| Compound | Symmetry | Method | Near-Fermi-level density of states (DOS, window half-width ≈ 0.2 eV) [states/eV per atom] | Free-carrier plasma energy averaged over all directions [eV] | Unscreened plasma energy in the basal plane [eV] | Intraband plasma energy for polarisation parallel to the c axis [eV] | Bulk resistivity × MFP, directional mean [10⁻¹⁶ Ω m²] | Basal-plane ρλ [10⁻¹⁶ Ω m²] |
|---|---|---|---|---|---|---|---|---|
| CaRh3SiGe | P-6m2, No. 187 | r2SCAN meta-GGA | 0.339 | 5.114 | 3.009 | 7.769 | 14.32 | 32.96 |